First-principles data

silicon carbide (space group P63mc), Cu on Si's site at the Si core of the Frank partial of vacancy type, 4H polytype, b = 1/4[0001], line direction ⟨11-20⟩, fault plane (0001), lowest-energy core found, one defect every 12.3 Å along the line / dielectric-dependent r2SCAN hybrid on r2SCAN geometries (remark: the same calculation in r2SCAN missed its lab check in Si; the clean core has a lower form, which was corrected for) / binding energy to the dislocation (positive if they attract, charge -1) 3.09 eV
fluorinated monoclinic HfO2(-111), with 18.3 F per nm², surface Hf atom (bonded to 3 O and 4 F, and to C of the adsorbate; 2.2 Å below the adsorbate-free surface's top heavy atom) beside intact adsorbed AlEt3, coverage 0.76 per nm² / r2SCAN+rVV10 (remark: the surface is metastable, as it has a lower form; partly dissociated, with a bond stretched by over 18%; a bond of the surface opens) / shortest bond length Hf-O 1.97 Å / longest bond length Hf-O 2.24 Å / shortest bond length Hf-F 2.16 Å / longest bond length Hf-F 2.42 Å / bond length Hf-C (to the adsorbate) 2.32 Å
Si-segregated Rh(111)/TiN(001) coincidence interface, 1 solute per 1.00 nm², 16:11 surface unit cell match, twist angle 4.3°, TiN strain 2.4% and -0.8% / PBEsol (remark: not checked against measurements; an idealized interface, with no sites tried inside the TiN) / segregation energy from a substitutional site in bulk Rh (negative if bound) (most stable site) -0.27 eV
wurtzite CdS (P63mc) with Br on 2.78% of the S sites (5.5×10²⁰ cm⁻³), periodic array of neutral dopants, at the undoped r2SCAN+rVV10 lattice, no spin-orbit coupling / TASK on r2SCAN geometries (remark: not checked against measurements) / Fermi level above the conduction band edge (undoped host with as many electrons in jellium) 0.829 eV